formula  symmetry  theory  result
Sc5In2Bi  I4/mcm  r²SCAN  mean Bader atomic volume of scandium 14.9 Å^3; mean Bader atomic volume of indium 35.8 Å^3; mean Bader atomic volume of bismuth 42.1 Å^3
Y₆Si₂C  P2₁/c, monoclinic  r²SCAN  mean Bader atomic volume of yttrium 21.5 Å^3; mean Bader atomic volume of silicon 38.1 Å^3; mean Bader atomic volume of carbon 20.6 Å^3